Calculated properties

unpassivated silicon (100) in the p(2×2) tilted-dimer structure, Ti atom (in I3Ti; bonded to 3 I, and to 3 Si of the surface) of reacted TiI4 (split into I3Ti (on Si) and I (on Si)), adsorbed at an areal density of 0.85/nm²
functional: r2SCAN ΔSCF on r2SCAN+rVV10 geometries
remark: not checked against measurements; other products may be lower; less sure for a transition metal in a compound
initial-state part of the Ti 2p3/2 shift (relative to Ti bonded to 4 I in gaseous titanium tetraiodide): -0.71 eV

hydroxyl-terminated α-Al2O3(0001) at a bridging OH coverage of 15.3 nm⁻², Ti atom (in Cl2Ti; bonded to 2 Cl, and to 3 O of the surface) of the adsorbed product of the step O-H* + O-TiCl3* → (O)2TiCl2* + HCl (earlier: TiCl4 binds at O-H and loses Cl as HCl), adsorbed at an areal density of 0.73/nm²
functional: r2SCAN ΔSCF on r2SCAN+rVV10 geometries
remark: not checked against measurements; the product may have lower forms; less sure for a transition metal in a compound
Ti 2p3/2 initial-state shift vs. Ti bound to 4 Cl in TiCl4(g): -2.51 eV

Si3N4 (amorphous, 4.3 NH2 + 4.3 NH per nm²), Ti atom (bonded to 4 N, and to N of the surface) of intact adsorbed Ti(NMe2)4, adsorbed at an areal density of 0.86/nm²
functional: r2SCAN ΔSCF on r2SCAN+rVV10 geometries
remark: not checked against measurements; one small patch, and a learned potential made the glass; the surface is metastable, as it has a lower form; partly dissociated, with a bond stretched by over 18%; a bond of the surface opens; less sure for a transition metal in a compound
initial-state part of the Ti 2p3/2 shift (relative to Ti bonded to 4 N in gaseous Ti(NMe2)4): 0.81 eV

clean anatase TiO2(001), surface Ti atom (bonded to 5 O; 0.6 Å below the surface's top heavy atom; one of 9 alike)
functional: r2SCAN ΔSCF on r2SCAN+rVV10 geometries
remark: the real surface's full reconstruction is left out; the substrate's Ti line converged slowly; less sure for a transition metal in a compound
Ti 2p3/2 CLS in the initial-state approximation, relative to the substrate peak: -0.64 eV